SnK2Cl4 [Cmmm] by r2SCAN+rVV10 → ⟨V_Bader⟩(K) 21.5 Å³, ⟨V_Bader⟩(Sn) 22.7 Å³, ⟨V_Bader⟩(Cl) 35.8 Å³
Ca2Cr2O5 [Ima2] by r2SCAN+U → ⟨V_Bader⟩(Ca) 11.6 Å³, ⟨V_Bader⟩(Cr) 8.8 Å³, ⟨V_Bader⟩(O) 13.9 Å³
Sn2BaO3 [Pca2_1] by r2SCAN+rVV10 → ⟨V_Bader⟩(Ba) 25.1 Å³, ⟨V_Bader⟩(Sn) 23.0 Å³, ⟨V_Bader⟩(O) 15.5 Å³
CeB6 [Pm-3m] by r2SCAN → ⟨V_Bader⟩(Ce) 19.1 Å³, ⟨V_Bader⟩(B) 8.5 Å³
Sc6SnSe4 [Cmcm] by r2SCAN → ⟨V_Bader⟩(Sc) 13.3 Å³, ⟨V_Bader⟩(Sn) 40.6 Å³, ⟨V_Bader⟩(Se) 29.2 Å³
Sn3AlCu4La2 [P-4m2] by r2SCAN → ⟨V_Bader⟩(La) 23.0 Å³, ⟨V_Bader⟩(Cu) 17.9 Å³, ⟨V_Bader⟩(Al) 14.7 Å³, ⟨V_Bader⟩(Sn) 24.7 Å³
TiAgTeO6 [C2/c] by r2SCAN → ⟨V_Bader⟩(Ag) 16.0 Å³, ⟨V_Bader⟩(Ti) 7.0 Å³, ⟨V_Bader⟩(Te) 8.5 Å³, ⟨V_Bader⟩(O) 13.4 Å³
La5CaN6 [C2/m] by r2SCAN → ⟨V_Bader⟩(Ca) 13.3 Å³, ⟨V_Bader⟩(La) 19.8 Å³, ⟨V_Bader⟩(N) 17.5 Å³
RhYGe2 [Immm] by r2SCAN → ⟨V_Bader⟩(Y) 15.4 Å³, ⟨V_Bader⟩(Rh) 20.5 Å³, ⟨V_Bader⟩(Ge) 19.7 Å³
Al4Co2Sc5 [Pbam] by r2SCAN → ⟨V_Bader⟩(Sc) 11.8 Å³, ⟨V_Bader⟩(Co) 21.4 Å³, ⟨V_Bader⟩(Al) 23.3 Å³
cubic NiO by r2SCAN+U → ⟨V_Bader⟩(Ni) 8.3 Å³, ⟨V_Bader⟩(O) 10.0 Å³
Ba2Sr3Al5Sn [P-6m2] by r2SCAN → ⟨V_Bader⟩(Ba) 31.6 Å³, ⟨V_Bader⟩(Sr) 21.8 Å³, ⟨V_Bader⟩(Al) 28.7 Å³, ⟨V_Bader⟩(Sn) 60.9 Å³
MgZrNiCu [F-43m] by r2SCAN → ⟨V_Bader⟩(Mg) 5.5 Å³, ⟨V_Bader⟩(Zr) 14.9 Å³, ⟨V_Bader⟩(Ni) 21.3 Å³, ⟨V_Bader⟩(Cu) 20.2 Å³
V5Pb2O12 [P2/c] by r2SCAN+U → ⟨V_Bader⟩(Pb) 20.5 Å³, ⟨V_Bader⟩(V) 8.0 Å³, ⟨V_Bader⟩(O) 14.3 Å³
Sr2Pd3Zn2 [C2/m] by r2SCAN → ⟨V_Bader⟩(Sr) 20.1 Å³, ⟨V_Bader⟩(Pd) 24.9 Å³, ⟨V_Bader⟩(Zn) 17.6 Å³
RuSr3LiO6 [R-3c] by r2SCAN → ⟨V_Bader⟩(Li) 3.5 Å³, ⟨V_Bader⟩(Sr) 16.2 Å³, ⟨V_Bader⟩(Ru) 9.6 Å³, ⟨V_Bader⟩(O) 14.5 Å³
Mg14ZnVO16 [P4/mmm] by r2SCAN+U → ⟨V_Bader⟩(Mg) 4.5 Å³, ⟨V_Bader⟩(Zn) 8.5 Å³, ⟨V_Bader⟩(V) 9.3 Å³, ⟨V_Bader⟩(O) 13.7 Å³
ZnNiY2Si2 [Pmm2] by r2SCAN → ⟨V_Bader⟩(Y) 15.6 Å³, ⟨V_Bader⟩(Ni) 18.6 Å³, ⟨V_Bader⟩(Zn) 19.4 Å³, ⟨V_Bader⟩(Si) 22.2 Å³
Pt2Rh9Ni [P4/mmm] by r2SCAN → ⟨V_Bader⟩(Ni) 10.4 Å³, ⟨V_Bader⟩(Rh) 13.8 Å³, ⟨V_Bader⟩(Pt) 15.7 Å³
Sn2Zr4CN [P-3m1] by r2SCAN → ⟨V_Bader⟩(Zr) 14.4 Å³, ⟨V_Bader⟩(Sn) 28.2 Å³, ⟨V_Bader⟩(C) 14.7 Å³, ⟨V_Bader⟩(N) 12.9 Å³
CdAgO2 [C2/m] by r2SCAN → ⟨V_Bader⟩(Ag) 15.0 Å³, ⟨V_Bader⟩(Cd) 14.1 Å³, ⟨V_Bader⟩(O) 11.5 Å³
La3Zn2Al3 [Cmcm] by r2SCAN → ⟨V_Bader⟩(La) 25.6 Å³, ⟨V_Bader⟩(Zn) 23.9 Å³, ⟨V_Bader⟩(Al) 24.2 Å³
SrRb2P4O12 [I-4] by r2SCAN → ⟨V_Bader⟩(Rb) 25.0 Å³, ⟨V_Bader⟩(Sr) 16.7 Å³, ⟨V_Bader⟩(P) 3.0 Å³, ⟨V_Bader⟩(O) 16.8 Å³
Ni2ZnHgF8 [Cmmm] by r2SCAN+U → ⟨V_Bader⟩(Hg) 17.5 Å³, ⟨V_Bader⟩(Zn) 8.5 Å³, ⟨V_Bader⟩(Ni) 9.2 Å³, ⟨V_Bader⟩(F) 13.2 Å³